ωB97X-D3(BJ) run on gaseous CrF, name: chromium monofluoride finished: distance between Cr and F = 1.800 Å